Computed values

Calculations on a 4-layer stack of BN in Ab Bc Ab Bc stacking (sites lettered from the bottom, anions in capitals) with HSE06 on r2SCAN+rVV10 geometries (remark: not checked against measurements) yield a difference in mean electrostatic potential at the atomic sites (layer 2 minus layer 1, counted from the bottom) of 130.0 mV, a difference in mean electrostatic potential at the atomic sites (layer 3 minus layer 2, counted from the bottom) of -110.4 mV and a difference in mean electrostatic potential at the atomic sites (layer 4 minus layer 3, counted from the bottom) of 87.7 mV.
Calculations on antipolar orthorhombic (Pbca) HfO2 with Pb on 9.38% of the cation sites and compensating vacancies on 4.69% of the O sites (stress-free, one quasi-random Hf29Pb3O61 cell) with r2SCAN+rVV10 (remark: not checked against measurements) yield a total energy relative to the ferroelectric orthorhombic phase (Pca21) of -3.9 meV per formula unit.
With r2SCAN on r2SCAN+rVV10 geometries, we obtain for reacted MeSH (split into CH3S (on Mo) and H (on Mo)) on clean (110) surface of molybdenum (coverage 0.89 per nm²) (remark: other products may be lower) an adsorbate-modified work function of 3.98 eV.
Calculations on an O atom (bonded to 1 In, 1 Ga and 1 Zn; 3.59 Å from the defect) at interstitial H (charge -1; as a hydroxyl; nearest metals Ga at 2.3 Å, Ga at 2.3 Å, Zn at 2.4 Å, Zn at 2.5 Å and In at 3.2 Å) in amorphous InGaZnO4 (cooled at 270 K/ps) with LAK on r2SCAN geometries (remark: such values missed their lab check; a learned potential made the glass; metals trap two of the electrons, and in HSE06 such forms are almost never as stable as charge +1; includes a lasting rearrangement of the glass) yield a nuclear quadrupole coupling constant C_Q of ¹⁷O of 3.73 MHz.
Calculations on a Zr atom (in a molecule with no bond to the surface; bonded to 4 N) of intact adsorbed Zr(NMe2)4 on amorphous SiO2 with 4.1 Si-CH3 per nm² (coverage 0.69 per nm²) with r2SCAN+rVV10 (remark: one small patch, and a learned potential made the glass) yield a d_min(Zr–N) of 2.04 Å, a largest bonded Zr–N distance of 2.07 Å and a z coordinate relative to the highest non-hydrogen atom of the slab without adsorbate of 1.9 Å.
Calculations on an O vacancy in amorphous In-Zn oxide (In:Zn = 1:3) (mean over samples, Fermi level at the conduction band minimum, against ½O2) with HISS (remark: a learned potential made the glass; not checked against measurements) yield a sum of the lowest formation energy and the long-range migration barrier, charge +2 of 4.16 eV.
With scalar-relativistic MP2, we obtain for an isolated neutral Cu–Xe atom pair (lowest electronic state found, relative to the separate atoms) (remark: not checked against measurements) a two-body interaction energy at 1.3 Å separation of 42.65 eV, a two-body interaction energy at 1.4 Å separation of 27.68 eV, a two-body interaction energy at 1.5 Å separation of 17.89 eV, a two-body interaction energy at 1.6 Å separation of 11.45 eV, a two-body interaction energy at 1.8 Å separation of 4.494 eV and a two-body interaction energy at 2 Å separation of 1.662 eV.
With DFT-r2SCAN, we obtain for hexagonal gallium nitride (GaN) (P6_3mc, no. 186) (wurtzite structure, under a constant hydrostatic pressure of 8 GPa, in shear on (0001) along [1-100], other stresses relaxed, stress and strain counted from the hydrostatic state) (remark: not checked against measurements) a theoretical shear strength at the first true-stress peak of 20.7 GPa and a γ_eng at τ_peak of 31.5 %.
With HSE06 on r2SCAN geometries, we obtain for the 60 In atoms in amorphous indium zinc oxide with an atomic In:Zn ratio of 5:1 (defect-free, quenched sample 2) (remark: such values missed their lab check, which had only other elements; a learned potential made the glass) a site-averaged absolute value of C_Q for ¹¹⁵In (all In sites) of 210 MHz, a ¹¹⁵In QCC C_Q (mean magnitude over the 31 atoms with an oxygen coordination number of 5) of 220 MHz and a ¹¹⁵In QCC C_Q (mean magnitude over the 28 atoms with an oxygen coordination number of 6) of 202 MHz.
Calculations on an unsupported (0001) film with a thickness of 0.64 nm, made of hexagonal ruthenium (Ru) (P6_3/mmc, no. 194) (3 atomic layers, with 7.9 H atoms/nm² adsorbed in an ordered layer on the top face, 300 K, current along [11-20]) with DFT-r2SCAN (remark: not checked against measurements) yield a ballistic conductance normalised to width of 11.6 G₀/nm, a specific ballistic conductance Gb/A of 1.41 ×10¹⁵ S/m², a (G_bal/A)/(G_bal/A)_bulk of 0.965, a conductivity ratio σ/σ_bulk assuming equal, constant relaxation times of 0.745 and a ballistic conductance normalised by that of the bare film for the same transport direction of 0.861.
With DLPNO-CCSD(T)/CBS//B3LYP-D4 plus ωB97M-V/SMD solvation, we obtain for the aqueous reaction HOCl + Ge(OH)2(SiH3)2 → HCl + Ge(OH)2(SiH3)(OSiH3) (undissociated molecules at 1 mol/L in pure water, no explicit solvent) (remark: checked against only a few measurements) a Gibbs free energy change for the reaction at 25 °C of -374.7 kJ mol⁻¹.
Calculations on the gas-phase ligand-exchange reaction VOCl3 + Al(CH3)3 → VO(CH3)Cl2 + Al(CH3)2Cl with transition-state theory with Eckart tunneling on r2SCAN-D4//ωB97X-D3(BJ) (remark: not checked against measurements; overstated, as the saddle lies below the reactants) yield a log₁₀ of the rate coefficient in cm³ molecule⁻¹ s⁻¹ at 100 °C in the high-pressure limit of -12.7, a log₁₀ of the rate coefficient in cm³ molecule⁻¹ s⁻¹ at 200 °C in the high-pressure limit of -13.3, a log₁₀ of the rate coefficient in cm³ molecule⁻¹ s⁻¹ at 300 °C in the high-pressure limit of -13.6 and a log₁₀ of the rate coefficient in cm³ molecule⁻¹ s⁻¹ at 400 °C in the high-pressure limit of -13.8.